Computed values

[r²SCAN+D3(BJ)] monoclinic tantalum ditelluride in C2/m, Bi_Te (site 3 of 3), 1 out of 18: average DOS within approximately ±0.4 eV of the Fermi level = 0.411 states/eV per atom
[r²SCAN] cubic perovskite BaMoO3, Na_Ba, 25% Na doping: average DOS within approximately ±0.4 eV of the Fermi level = 0.346 states/eV per atom
[r²SCAN+rVV10] CN4VZr4(1 1 0) surface in I4mm, thickness t = 4.5 Å: work function φ = 2.83 eV
[MS0] CN3Nb3Ti(11-20) surface in R3m, thickness t = 7.7 Å: average DOS within approximately ±0.2 eV of the Fermi level = 0.346 states/eV per atom
[r²SCAN] AsBaSbZn2(1 0 0) surface in P4/nmm, thickness t = 7.3 Å: work function φ = 3.67 eV
[LDA] AlAsSiS in P3m1 (remark: doubtful: it includes the strain energy of another functional's geometry): formation energy per atom = -0.49 eV atom⁻¹
[rMS-RPBEl] Ba2AgIn7 intermetallic in C222, Sn_In (site 1 of 5), 1 out of 21 (remark: doubtful: it includes the strain energy of another functional's geometry): substitution energy E_sub = 0.04 eV
[r²SCAN] Y6As3TeS2 in C2/m, neutral Y vacancy (next to 3 As, 1 S and 2 Te), 36-atom cell, from the pure elements: formation energy E_f = 2.28 eV
[r²SCAN] SrHfPt intermetallic in P4/nmm, Sc_Hf, 1 out of 8: average DOS within approximately ±0.4 eV of the Fermi level = 0.900 states/eV per atom
[HSE] MgS4Se2Zn5 in Cm, Cu_Zn (site 4 of 5), 1 out of 10 (remark: doubtful: it includes the strain energy of another functional's geometry): substitution energy E_sub = 2.11 eV
[HSE] CaGa4 intermetallic in C2/m, (0 1 0) surface plane, thickness t = 9.1 Å: work function φ = 3.97 eV
[PBEsol+DMFT] MgRh2 intermetallic in Fd-3m, Pb_Mg, 12.5% Pb doping: largest long-lived d-shell local moment in the paramagnetic state = 0.126 μB, max. instantaneous d moment = 1.200 μB
[PET-OMat-S (machine-learned potential)] AlB2P2As in C2, N substituting for P (next to 2 Al and 2 B), 1 in 12: substitution energy E_sub = 0.23 eV
[GGA-PBEsol] hafnium ruthenium cobalt boride (HfRuCo2B) in P2/m: average DOS within approximately ±0.4 eV of the Fermi level = 0.507 states/eV per atom, spin polarization around the Fermi energy = -24.10 %, largest atomic spin magnetic moment = 0.492 μB
[PBEsol+DMFT] Cl3I3Ti2 in Amm2: largest long-lived d-shell local moment in the paramagnetic state = 0.587 μB, max. instantaneous d moment = 1.480 μB
[GGA-PBEsol] manganese tungsten nitride (MnWN2) in P6_3/mmc, Sb_W, 1 out of 8 (remark: doubtful): net μ_spin per cell = 18.43 μB